{"compound": "cubic Cu₃Pt", "space_group": "Pm-3m", "system": "+1.2% biaxial strain parallel to (001)", "method": "r²SCAN", "average DOS within approximately ±0.2 eV of the Fermi level [states/eV per atom]": 0.440, "energy difference ΔE with respect to the unstrained lattice [meV atom⁻¹]": 1.688, "mean biaxial stress (tension positive) [GPa]": 1.784}
{"compound": "tetragonal V₂AlYO₈", "space_group": "I-4", "method": "GGA-PBEsol", "remark": "without LO-TO splitting", "top zone-centre optical mode [cm⁻¹]": 835}
{"compound": "monoclinic NbTa₃AsN₃", "space_group": "Cm", "method": "LDA", "remark": "doubtful: it includes the strain energy of another functional's geometry", "formation enthalpy [eV atom⁻¹]": -1.0}
{"compound": "tetragonal LiZr₅", "space_group": "P4/mmm", "method": "GGA-PBEsol", "lowest Γ-point phonon frequency excluding acoustic modes (imaginary reported as negative) [cm⁻¹]": 56.90}